Computed values

Ag3CdSc8 (C2/m) was studied in GGA-PBEsol, where its heat of formation equals -0.15 eV atom⁻¹.